First-principles data

Crystal	Space group	Method	Reflectivity at 450 nm [%]	Reflectivity at 550 nm [%]	Reflectivity at 633 nm [%]	Reflectivity at 650 nm [%]
Zr2Co2Ag	P4/mbm, tetragonal	r2SCAN	56	55	56	56
HgPt2Se3	P-3m1	r2SCAN	44	48	48	46
Hf3Zr	Imm2, orthorhombic	r2SCAN	57	61	56	55
SrMgIn	P4/nmm, tetragonal	r2SCAN	47	64	65	64
Y2VB6	P6/mmm	r2SCAN	40	45	46	46
AuPbSb	P63mc	r²SCAN+rVV10	59	61	64	64
Zr2BBi	P6_3/mmc, hexagonal	r2SCAN	46	55	57	57
NbPdPt2	Pmmn, orthorhombic	r2SCAN	57	57	57	57
Pd9Ag2Sb	P4/mmm, tetragonal	r2SCAN	59	61	65	66
YZrSi2	Pmc2_1, orthorhombic	r2SCAN	44	44	47	48
YNiAl2	Cmcm	r2SCAN	51	54	54	55
NbZn15	P-6m2	r2SCAN	71	68	68	69